Compound	Symmetry	Method	Formation energy from the elements [eV atom⁻¹]
TiTaSi4	Amm2	r2SCAN meta-GGA	-0.41